Simulation summary

When DMATMS adsorbed on the bare Mo(110) surface (coverage 0.89 per nm², intact) is calculated with rev-vdW-DF2 (remark: at best metastable, as a reacted form is lower in r2SCAN+rVV10), the shortest bond from adsorbate N to surface Mo is 2.44 Å.